With r2SCAN+rVV10, we obtain for La₈Ge₃PTe₄ (R3̄m, no. 166) a cell volume per atom of 32.0 Å³/atom.